We ran r²SCAN+rVV10 on BaAu$_{2}$BiSb (P2$_{1}$/m, No. 11) and found that its computed band gap with spin-orbit coupling is 0.00 eV.